Crystal, Space group, System, Method, Remark, Result
"amorphous H12Si108 (a-Si:H, 10 at.% H)", -, one triplet O2 molecule, transition-state theory on r2SCAN on r2SCAN+rVV10 geometries, "not checked against measurements; a learned potential made the glass; the search can miss sites where the gas takes an electron or reacts; for the intact gas, which may also react with the glass; may be too low, as a cell with no path isn't counted; uncertain by an order of magnitude or more; a real film may be far more permeable; in some cells the gas reacts beyond the saddle, or another electronic state may be lower", "log10 of the permeability in mol/(m s Pa) (dilute gas, 25 °C, median from one cell) -40.2; log10 of the permeability in mol/(m s Pa) (dilute gas, 200 °C, median from one cell) -31.0; log10 of the permeability in mol/(m s Pa) (dilute gas, 400 °C, median from one cell) -26.2"
amorphous indium gallium oxide with an atomic In:Ga ratio of 1:2, -, "O atom (bonded to 3 Ga; 2.82 Å from the defect) at an O vacancy holding one H (charge +1; as H on metal; the missing O was bonded to 1 In and 2 Ga; nearest metals Ga at 1.9 Å, Ga at 2.0 Å, In at 2.3 Å, In at 3.3 Å and Ga at 3.5 Å)", LAK on r2SCAN geometries, such values missed their lab check; a learned potential made the glass, ¹⁷O quadrupole coupling C_Q (eQV_zz/h) 5.82 MHz
"In-doped wurtzite AlN with In on 25% of cation sites, filling adjacent (0001) planes one after another", -, "Al36In12N48 supercell, zero stress, monodomain", r2SCAN+rVV10, not checked against measurements, "e33 1.17 C/m2; e31 -0.51 C/m2; e15 -0.43 C/m2; effective thin-film piezoelectric coefficient e31,f -0.83 C/m2"
wurtzite CdSe, P63mc, "Sb on Cd's site, in the growth that favours it most, with chemical potentials relative to the elements of 0 eV for Sb and -0.97 eV for Cd", r2SCAN+rVV10 with HSE06 band edges, the defect may not keep this charge in a larger cell; an unsure finite-size correction; not checked against measurements, "formation energy (charge +3, Fermi level at VBM) 0.07 eV"
amorphous InGaZnO4 of low density (5.24 g/cm³), -, "O atom (bonded to 1 In, 1 Ga and 1 Zn; 3.90 Å from the defect) at interstitial H (charge -1; as a hydroxyl; nearest metals In at 2.5 Å, In at 2.7 Å, Zn at 2.8 Å, In at 2.8 Å and In at 3.1 Å)", LAK on r2SCAN geometries, "such values missed their lab check; a learned potential made the glass; metals trap two of the electrons, and in HSE06 such forms are almost never as stable as charge +1; includes a lasting rearrangement of the glass; the sign means little, as η is near 1", ¹⁷O quadrupole coupling C_Q (eQV_zz/h) 4.85 MHz
gaseous MoF5, -, 10 Pa in N2 carrier gas at 100 Pa, unimolecular rate theory on ωB97M-V//PBE0-D3(BJ), this method missed its lab check on main-group rates; faster routes may be missing, log10 of the upper limit to the total single-step unimolecular decomposition rate in s⁻¹ at 100 °C -39.2; log10 of the upper limit to the total single-step unimolecular decomposition rate in s⁻¹ at 200 °C -25.5; log10 of the upper limit to the total single-step unimolecular decomposition rate in s⁻¹ at 300 °C -18.1; log10 of the upper limit to the total single-step unimolecular decomposition rate in s⁻¹ at 400 °C -12.9
silyl-transfer reaction TiCl4 + SiHCl3 → Ti(SiCl3)Cl3 + HCl in the gas phase, -, -, transition-state theory with Eckart tunneling on ωB97M-V//ωB97X-D3(BJ), not checked against measurements, "log₁₀ reaction probability per collision (100 °C, high-pressure limit) -33.3; log₁₀ reaction probability per collision (200 °C, high-pressure limit) -27.2; log₁₀ reaction probability per collision (300 °C, high-pressure limit) -23.3; log₁₀ reaction probability per collision (400 °C, high-pressure limit) -20.4"
zinc-blende ZnS, "F-43m, cubic", "Sn incorporated on the Zn sublattice (SnZn), μ_tot(q = +1) = 1 μB, μ_tot(q = 0) = 0 μB", HSE06 + one-dimensional multiphonon theory, "such values missed their lab check badly, and real capture can be far faster", "hole capture cross-section σp at room temperature via direct multiphonon emission, defect charge q = 0 before capture 1.7e-24 cm²; hole capture cross-section σp at 450 K via direct multiphonon emission, defect charge q = 0 before capture 3.5e-22 cm²; hole trapping coefficient at room temperature via direct multiphonon emission, trap charge state 0 prior to capture 1.9e-17 cm³/s"
appearance of H⁺ from gaseous TeH(NCO) under electron impact (co-products: Te(NCO) + 2 e⁻), -, -, ωB97M-V//ωB97X-D3(BJ), not checked against measurements, thermochemical threshold at 0 K 15.99 eV
"Sc/1H-WS2 free-standing monolayer with one S2 double vacancy, both S atoms of a column removed (one Sc atom)", -, where the atom settles on the sheet, r2SCAN+rVV10, -, Bader charge on the Sc atom 1.41 e; site-projected moment of Sc (Hirshfeld scheme) 0.42 μ_B; net magnetic moment (spin) 1 μ_B; nearest-neighbor Sc–W distance 2.72 Å; nearest-neighbor Sc–S distance 2.79 Å
surface dissociation step CH3OH* + * → CH3O* + H* on Co/Si-terminated CoSi2(110), -, -, rev-vdW-DF2, this method missed its lab check, reaction barrier measured from the adsorbed reactant 0.45 eV; transition-state energy referenced to the vapour-phase reactant -0.22 eV
"amorphous Si3N4, surface groups: 4.3 NH2/nm² + 4.3 NH/nm²", -, "reaction AsH3 → AsH2* + H* (with the H going to the surface's N, opening one of the surface's Si-N bonds), cell footprint 1.16 nm²", r2SCAN+rVV10, its edge-sharing tetrahedra may be unusually reactive; one patch of a glass that a learned potential made; the slab has a lower form, length of the new H-N bond in the product 1.01 Å; length of the new As-Si bond in the product 2.37 Å
"amorphous multicomponent oxide with In, Ga and Zn cations in a mole ratio of 2:1:1", -, "O atom (bonded to 3 In at 2.05 to 2.18 Å), quenched, defect-free, sample ID 2", HSE06 on r2SCAN geometries, such values missed their lab check; a learned potential made the glass, ¹⁷O quadrupole coupling C_Q (eQV_zz/h) 3.72 MHz
CuAl2 (copper dialuminide), "I4/mcm, tetragonal", Fe incorporated on the Cu sublattice (FeCu), DFT-r2SCAN, not checked against measurements, solution energy of Fe relative to bulk Fe and bulk Cu 0.27 eV
α-quartz silica, -, "Sn–vacancy complex (SnSi–VO), μ_tot(q = +2) = 0 μB, μ_tot(q = +1) = 1 μB", DFT-HSE06, it has rearranged away from the named sites; one charge is never the lowest (negative U); an unsure charge correction, "ΔQ in the one-dimensional configuration coordinate diagram (+2/+1) 16.45 amu^½ Å; largest atom displacement on changing charge state, +2/+1 1.45 Å"
surface dissociation step CH3CH2CH3* + * → CH3CH2CH2* + H* on Al/Rh-terminated RhAl(110), -, -, RPBE//rev-vdW-DF2, "the reactant is unbound in this method, so this means little", reaction barrier measured from the adsorbed reactant 1.07 eV